DFT results

TiN(111) with a complete O monolayer at the would-be N positions and 1/3 ML of H bound to O, Cl atom (bonded to Ti of the surface; accepting an H bond from O; one of 2 alike) of reacted Cl2 (split into 2 × Cl (on Ti)), areal coverage of 1.08 per square nanometer
functional: r2SCAN on r2SCAN+rVV10 geometries
remark: an idealized termination; other products may be lower
Bader charge of Cl (ground state): -0.61 e
Bader charge of Cl (with the core hole, counting its charge): 0.03 e
adsorbate's gain of Bader electrons with the core hole (which overstates the charge transfer): 0.43
range of the initial-state Cl 2p3/2 shifts over the like atoms (highest less lowest): 0.20 eV

Bi on W's site in free-standing monolayer 2H-WSe2
functional: rev-vdW-DF2
remark: a lower bound, as the guest's own compounds aren't counted; not checked against measurements
formation energy when neutral (W-rich, with Bi from solid Bi): 4.81 eV
formation energy when neutral (Se-rich, with Bi from solid Bi): 3.33 eV

the gas-phase dissociative electron attachment e⁻ + Ti(OEt)4 → Ti(OEt)3 + OEt⁻
functional: ωB97M-V//ωB97X-D3(BJ)
remark: not checked against measurements
thermochemical threshold energy at 0 K: 2.30 eV

the gas-phase ion-pair formation e⁻ + TiClBr3 → TiBr3⁺ + Cl⁻ + e⁻
functional: B2GP-PLYP-D3(BJ)//ωB97X-D3(BJ)
remark: not checked against measurements
thermochemical threshold energy at 0 K: 8.92 eV

breakdown of CHC already adsorbed on Al/Ni-terminated NiAl(110) into CH* and adsorbed C
functional: r2SCAN+rVV10//rev-vdW-DF2
remark: not checked against measurements
reaction energy (each species adsorbed separately): 0.29 eV

a-In–Ga–Zn–O with cation ratio In:Ga:Zn = 1:1:4, O atom (bonded to 2 Ga and 1 Zn; 3.14 Å from the defect) at an O vacancy holding two H (charge +2; as one H on metal and a hydroxyl; the missing O was bonded to 1 In and 3 Zn; nearest metals Zn at 1.9 Å, Zn at 2.0 Å, Zn at 2.4 Å, In at 2.6 Å and Ga at 3.1 Å)
functional: HSE06 on r2SCAN geometries
remark: such values missed their lab check; a learned potential made the glass
quadrupole coupling C_Q of ¹⁷O: 5.74 MHz

bare Ge(100), with buckled dimers (p(2×2)), N atom (in N2, which has no bond to the surface; bonded to N; one of 2 alike) of reacted N2O (split into N2 (with no bond to the surface) and O (on Ge)), coverage 0.78 per nm²
functional: HSE06 ΔSCF on r2SCAN+rVV10 geometries
remark: not checked against measurements; other products may be lower; less sure, as electrons probably drifted into a level that the hole pulls down; a charge-transfer final state, so the main line may lie higher
core-level N 1s binding-energy shift (relative to N bonded to N in gaseous N2O): -2.69 eV

CH3C(O)NC adsorbed on the Co(0001) surface
functional: RPBE//rev-vdW-DF2
remark: the same calculation in rev-vdW-DF2 missed its lab check
formation energy (against CH4(g), NH3(g), H2O(g) and H2(g)): 4.93 eV

a-GaZnO (Ga:Zn = 1:2), O atom (bonded to 2 Ga and 1 Zn; to 3 Ga without the defect; 2.84 Å from the defect) at an O vacancy holding one H (charge -1; as H on metal; the missing O was bonded to 2 Ga and 2 Zn; nearest metals Ga at 1.8 Å, Zn at 2.6 Å, Zn at 2.8 Å, Zn at 3.3 Å and Zn at 3.4 Å)
functional: HSE06 on r2SCAN geometries
remark: such values missed their lab check; a learned potential made the glass; metals trap two of the electrons, and in HSE06 such forms are almost never as stable as charge +1; includes a lasting rearrangement of the glass
quadrupole coupling C_Q of ¹⁷O: 5.23 MHz

Al(CH3CH(CH2)CH3)2F* → Al(CH3CH(CH2)CH3)F* + CH3CH(CH2)CH3* on the Al-terminated Al3Ta(110) surface
functional: harmonic transition-state theory on optB88-vdW//rev-vdW-DF2
remark: the same calculation in rev-vdW-DF2 missed its lab check on barriers
log10 of the forward rate constant in s⁻¹ (200 °C): 7.7
log10 of the forward rate constant in s⁻¹ (300 °C): 8.7
log10 of the forward rate constant in s⁻¹ (400 °C): 9.5
log10 of the backward rate constant in s⁻¹ (300 °C, per site at unit coverages): 9.8
log10 of the reaction probability per collision from the gas (300 °C): 0.0

substitutional Mo impurity at a lattice site 3.7 Å beneath the (100) surface of Rh
functional: rev-vdW-DF2
remark: this method missed its lab check on pure metals
substitution energy (Mo taken from solid Mo, Rh returned to solid Rh): -0.82 eV

gas-phase dissociative ionization e⁻ + AlMe2(acac) → AlMe2 + acac⁺ (rearranged) + 2 e⁻, acac: acetylacetonato
functional: ωB97M-V//ωB97X-D3(BJ)
remark: not checked against measurements
thermochemical threshold energy at 0 K: 14.27 eV

glassy InGaZnO4, O atom (neighbours Ga at 1.81 Å (which has 4 O), In at 2.07 Å (5 O), In at 2.11 Å (5 O); 3.23 Å from the defect) at an O vacancy (charge +1; the missing O was bonded to 2 In and 1 Ga; nearest metals In at 1.9 Å, In at 2.0 Å, Ga at 2.6 Å, Ga at 2.7 Å and In at 3.5 Å)
functional: LAK on r2SCAN geometries
remark: a learned potential made the glass
net s spin on the atom (in its PAW sphere): 0.004 electrons
net p spin on the atom (in its PAW sphere): 0.056 electrons

monoclinic hafnium oxide in P2_1/c, Au in an interstitial position (Au_i), charge +1, atom: Au with 6 O at 2.07 to 2.60 Å and 4 Hf at 2.65 to 2.83 Å, part of the defect
functional: r²SCAN
Bader charge of Au (ground state): 0.30 e

4H-silicon carbide, vacancy on the C sublattice neighboring B incorporated on the Si sublattice (V_C–B_Si), 4H polytype, charge -1, on the C site with 4 Si at 1.88 to 1.90 Å and the Si site with 4 C at 1.88 to 1.89 Å, atom: B with 3 C at 1.63 to 1.64 Å, part of the defect
functional: r²SCAN
remark: the vacancy's electrons may be shared out unevenly
Bader charge of B (ground state): 1.79 e

bare, unpassivated (110) RuAl, surface Ru atom (bonded to H, 6 Al and 4 Ru; level with the adsorbate-free surface's top heavy atom; one of 2 alike) beside reacted SiH3(NMe2) (split into C2H7NSi (on Al and Ru) and 2 × H (on Ru)), areal coverage of 1.00 per square nanometer
functional: RPBE ΔSCF on r2SCAN+rVV10 geometries
remark: its lab check passed, but had no case like this; its calibration, in a metal, may not carry over; other products may be lower
core-level Ru 3d5/2 binding energy (from the Fermi level, calibrated to one measured line): 278.68 eV